Calculations on the reaction O-H* + SnCl4 → O-SnCl3* + HCl (first ligand exchange) on wurtzite-structure ZnO(0001), hydroxylated, with a bridging OH density of 5.6 nm⁻² (calculated in a cell of 1.08 square nanometers) with r²SCAN+rVV10 (remark: other bonds change too; the polar slab has an unscreened field) yield a calculated E_gap (thin slab, incl. surface states, after reaction, any gas product removed) of 1.60 eV.